Computed values

Si2Cl6* on Co/Si-terminated CoSi(100) with 1.9 EtCp/nm² (slab cell with a surface area of 1.56 nm²) was studied in rev-vdW-DF2, where its d_min(Si–Co), adsorbate Si to surface Co equals 2.25 angstrom, its d_min(Cl–Co), adsorbate Cl to surface Co equals 2.28 angstrom, its longest Cl-Si bond length in the adsorbate equals 2.43 angstrom and its Si–Si bond length in the adsorbate equals 2.38 angstrom.